{"formula": "Pb4CdSe2Te3", "sg": "R3m", "xc": "GGA-PBEsol", "remark": "without LO-TO splitting", "highest Γ-point phonon frequency [cm^-1]": 137}
{"formula": "Fr4ZnAsP", "sg": "R3m, No. 160", "xc": "HSE06", "maximum phonon frequency at Γ (simulation cell) [cm^-1]": 378.8, "alloy formation enthalpy from the R-3m parent compounds Fr4ZnP2 and Fr4ZnAs2 [meV per atom]": 0.633}